Computed values

compound; space group; system; method; remark; result
monoclinic ZnMoO4; C2/m; neutral zinc vacancy defect (VZn) (site 2 of 2), 24-atom cell, from the pure elements; hybrid DFT (HSE06); -; defect formation enthalpy ΔHf 5.5 eV
Zn4Al; R-3m; (10-11) surface, 9.6 Å film; DFT (r2SCAN); -; calculated band gap Eg 0.0 eV
monoclinic Cr2MnZnF8; C2/m; (100) face, 3.4 Å film; HISS; not the ground state; calculated band gap Eg 0.7 eV
SrCaMgP2; -; (110) surface slab, about 8 Å thick (on the ordered crystal's own axes); DFT (LDA); -; ionisation energy 3.3 eV
HgP2; Pna21; (100) surface, 14.7 Å film; DFT (r2SCAN); -; electron affinity χ 3.5 eV
tetragonal Zr2TiGeO8; I-4; gallium replacing germanium (GaGe), 1 in 4; DFT (LDA); doubtful: it includes the strain energy of another functional's geometry; substitution energy E_sub 1.6 eV
hexagonal Ru2Co; P-6m2; (11-20) face, 5.3 Å film; DFT (r2SCAN); doubtful; net spin moment 1.0 μB/atom
rhombohedral Nb7Mn6; R-3m; (10-11) face, 12.6 Å film; DFT (r2SCAN); -; surface energy per unit area 2.3 J/m2